At the HSE06 (relaxed in HSE06) level, interstitial O in amorphous In-Ga-Zn-O with an In:Ga:Zn atomic ratio of 10:1:1 (site mean) (remark: a learned potential made the glass; not checked against measurements, and a related check on crystals missed) shows an effective correlation energy U of -0.67 eV. According to HSE06 hybrid DFT, the nitrogen-on-oxygen substitutional defect in Ga2O3 (amorphous) (at an O site with original Ga–O bond lengths of 1.82, 1.91 and 1.95 Å) (remark: a learned potential made the glass; not checked against measurements, and a related check on crystals missed; a single hole may be bound too weakly; one site in one model) has an effective correlation energy U of 0.38 eV. According to r2SCAN meta-GGA, a peroxide defect (q = +2) formed by hole self-trapping in amorphous In-Zn oxide with In:Zn = 1:3 (on atoms within a few angstroms of one oxygen site at the valence band top, originally bonded to zinc at 1.93 and 2.03 Å and indium at 2.09 Å) (remark: a learned potential made the glass; not checked against measurements, and a related check on crystals missed; a single hole may be bound too weakly; one site in one model) has an effective correlation energy U of -0.04 eV. According to HISS, nitrogen vacancy near the interface of (1-100)-oriented GaN with SiO2 (4.4 Å into the GaN from interface 2, site bonded to 4 Ga) (remark: one site in one model; the same calculation in HSE06 missed its lab check) has an effective correlation energy U (charge +2) of 0.00 eV, an effective correlation energy U (charge +1) of 2.73 eV and an effective correlation energy U (charge 0) of 0.18 eV. According to DD-PBE0, the nitrogen-on-oxygen substitutional defect in InGaZnO4 (amorphous) (O site originally coordinated by Zn (1.91 Å) and three In (2.09, 2.18 and 2.27 Å)) (remark: a learned potential made the glass; not checked against measurements, and a related check on crystals missed; a single hole may be bound too weakly; one site in one model) has an effective correlation energy U of 0.58 eV. According to HISS, an unsaturated Si bond (backing atoms Ge, Ge, Si) in the vicinity of the boundary between HfO2/SiO2 and Si0.75Ge0.25(001) constrained to the Si in-plane lattice parameter (0.6 Å into the Si0.75Ge0.25 from interface 4, lower (001) face of Si0.75Ge0.25 against SiO2) (remark: one site in one model; the same calculation in HSE06 failed its lab check on Si and SiC) has an effective correlation energy U (charge 0) of 1.05 eV. According to HISS, a Si₂O≡Si• centre near the interface of SiO2 on Si0.75Ge0.25(001) pseudomorphically strained to Si (Si0.75Ge0.25 side of interface 2, d = 0.8 Å) (remark: one site in one model; the same calculation in HSE06 failed its lab check on Si and SiC) has an effective correlation energy U (charge 0) of 1.03 eV. According to HSE06 (relaxed in HSE06), interstitial O2 in amorphous In-Zn-O (In:Zn = 5:1) (cavity-adjacent position occupied in the 0 charge state by spin-triplet O2, with a 2.46 Å In–O bond and the second O uncoordinated by metal) (remark: a learned potential made the glass; not checked against measurements, and a related check on crystals missed; one site in one model) has an effective correlation energy U of 0.54 eV. According to HSE06 (relaxed in HSE06), interstitial O2 in amorphous In-Ga-O (In:Ga = 1:1) (void-adjacent site where it sits as triplet O2 in charge state 0, neither O bonded to a metal) (remark: a learned potential made the glass; not checked against measurements, and a related check on crystals missed; one site in one model) has an effective correlation energy U of 0.10 eV. At the HSE06 hybrid DFT level, an N vacancy near the interface of Si3N4 on the polar faces of GaN (3.4 Å into the amorphous Si3N4 from interface 1, the Ga face, (0001), of GaN against Si3N4, at a site bonded to 3 Si) (remark: one site in one model; this method missed its lab check) shows an effective correlation energy U (charge 0) of 0.39 eV. According to r2SCAN meta-GGA, a single N-for-O substitution in an amorphous oxide with cation composition In:Ga:Zn = 3:2:1 (O site originally coordinated by Ga (1.97 Å) and three In (2.12, 2.19 and 2.22 Å)) (remark: a learned potential made the glass; not checked against measurements, and a related check on crystals missed; a single hole may be bound too weakly; one site in one model) has an effective correlation energy U of 0.90 eV. According to HISS, a peroxo species hosting self-trapped holes (charge state +2) in amorphous In-Ga-Zn-O (cation composition 1:3:6) (at most a few Å from an O site at E_VBM, starting coordination 4 × Zn (r = 1.93, 2.02, 2.03, 2.13 Å)) (remark: a learned potential made the glass; not checked against measurements, and a related check on crystals missed; a single hole may be bound too weakly; one site in one model; includes a lasting rearrangement of the glass; a lower form of another sort isn't counted) has an effective correlation energy U of -0.80 eV. According to TASK, interstitial H near the interface of SiO2 on Si(110) (3.4 Å into the Si from interface 2, bonded to 2 Si at charge +1, bonded to 1 Si at charge -1) (remark: one site in one model; its depth differs with its charge; the same calculation in HSE06 missed its lab check) has an effective correlation energy U (charge 0) of 0.14 eV. According to HSE06 hybrid DFT, a peroxide defect (q = +2) formed by hole self-trapping in amorphous Ga-Zn oxide with Ga:Zn = 2:1 (located within a few Å of an O atom contributing to the VBM, whose bonds were originally 1.85 Å to Ga and 1.91 and 1.94 Å to Zn) (remark: a learned potential made the glass; not checked against measurements, and a related check on crystals missed; a single hole may be bound too weakly; one site in one model) has an effective correlation energy U of -0.78 eV. At the HISS level, interstitial O in amorphous In-Ga-Zn-O with an In:Ga:Zn atomic ratio of 2:1:1 (at a site where it rests at charge 0 as a peroxide ion, with O bonded to In at 2.25 Å, In at 2.38 Å, In at 2.43 Å, and O bonded to In at 2.27 Å, Ga at 2.34 Å, In at 2.47 Å) (remark: a learned potential made the glass; not checked against measurements, and a related check on crystals missed; a single hole may be bound too weakly; one site in one model; includes a lasting rearrangement of the glass) shows an effective correlation energy U of -0.46 eV. At the TASK level, near-interface oxygen vacancy in a-Al2O3/a-InGaZnO4 (d = 4.2 Å from interface 2 into a-Al2O3, local coordination 3 × Al) (remark: one site in one model; not converged with the cell's size; a lower structure may be missing; the same calculation in HSE06 missed its lab check) shows an effective correlation energy U (charge +1) of -1.96 eV. According to HISS, a single N-for-O substitution in an amorphous oxide with cation composition In:Ga:Zn = 4:1:1 (O site, defect-free cell: d(O–Ga) = 2.00 Å, d(O–Zn) = 2.07 Å, d(O–In) = 2.27, 2.30 Å) (remark: a learned potential made the glass; not checked against measurements, and a related check on crystals missed; a single hole may be bound too weakly; one site in one model; includes a lasting rearrangement of the glass) has an effective correlation energy U of -0.52 eV. At the DD-PBE0 level, a single N-for-O substitution in an amorphous oxide with cation composition In:Ga:Zn = 4:2:3 (at an O site with original In–O bond lengths of 2.07, 2.10 and 2.17 Å) (remark: a learned potential made the glass; not checked against measurements, and a related check on crystals missed; a single hole may be bound too weakly; one site in one model) shows an effective correlation energy U of 0.33 eV. According to HISS, a single N-for-O substitution in an amorphous oxide with cation composition In:Ga:Zn = 1:2:1 (on a threefold-coordinated O site with Zn (1.87, 1.91 Å) and In (1.99 Å) neighbors in the pristine host) (remark: a learned potential made the glass; not checked against measurements, and a related check on crystals missed; a single hole may be bound too weakly; one site in one model; includes a lasting rearrangement of the glass) has an effective correlation energy U of 0.81 eV. At the HSE06 hybrid DFT level, near-interface oxygen vacancy in a-ZrO2/a-Al2O3 (layer: amorphous Al2O3, distance from interface 1: 0.9 Å, bonded atoms: 2 Al + 1 Zr) (remark: one site in one model; includes a wider rearrangement of the stack; not converged with the cell's size; a lower structure may be missing; this method missed its lab check) shows an effective correlation energy U (charge +1) of -0.89 eV. According to HSE06 hybrid DFT, an O2 molecule at an interstitial site in amorphous InGaZnO with an In:Ga:Zn ratio of 2:1:2 (cavity-adjacent position occupied in the 0 charge state by spin-triplet O2, with a 2.44 Å Zn–O bond and the second O uncoordinated by metal) (remark: a learned potential made the glass; not checked against measurements, and a related check on crystals missed; one site in one model; includes a lasting rearrangement of the glass) has an effective correlation energy U of 0.54 eV. At the TASK level, Si DB with Si_2O backbonding near the Al2O3/Si(001) interface (0.6 Å deep in Si, interface 1, top Al2O3/Si(001) interface) (remark: one site in one model; the same calculation in HSE06 failed its lab check) shows an effective correlation energy U (charge 0) of 0.03 eV. According to HSE06 hybrid DFT, nitrogen vacancy near the interface of silicon (001) with Si4O5N2 (d = 3.7 Å from interface 2 into a-Si4O5N2, local coordination 3 × Si) (remark: one site in one model; the defect moves or rebonds away from this site; this method missed its lab check) has an effective correlation energy U (charge 0) of -1.05 eV. According to r2SCAN meta-GGA, N on O's site in amorphous In-Ga-Zn oxide (In:Ga:Zn = 2:1:3) (at an O site originally bonded to In at 2.10 Å, In at 2.10 Å, Zn at 2.17 Å, In at 2.26 Å) (remark: a learned potential made the glass; not checked against measurements, and a related check on crystals missed; a single hole may be bound too weakly; one site in one model) has an effective correlation energy U of 0.27 eV.